Calculated properties

When SiH2Cl2 on GaAs(110) with every top Ga capped by one OH and every top As capped by one H (coverage 0.74 per nm², intact) is calculated with r²SCAN+rVV10 (remark: the surface is metastable, as it has a lower form; at best metastable, as a reacted form is lower in r2SCAN+rVV10), the shortest bond from adsorbate Si to surface O is 1.88 Å, the minimum H-bond length, surface O-H···Cl (H···acceptor distance) is 2.26 Å, the largest change in Si–Cl bond distance upon adsorption is 0.180 Å and the largest change in Si–H bond distance upon adsorption is 0.013 Å.